When ordered GdBr0.5Cl1.5 (#164) is calculated with r2SCAN+rVV10, the total magnetic moment per atom is 2.67 Bohr magnetons per atom. When silver lead telluride (AgPbTe2) (#166) is calculated with DFT-PBE, the total magnetic moment per atom is 0.00 Bohr magnetons per atom. We ran DFT (r2SCAN) on RuSe2 (P21/m) and found that its total magnetic moment per atom is 0.00 Bohr magnetons per atom. When SmAg4In2 (I4/mmm) is calculated with DFT (r2SCAN) (remark: 4f moments left out), the total magnetic moment per atom is 0.00 Bohr magnetons per atom.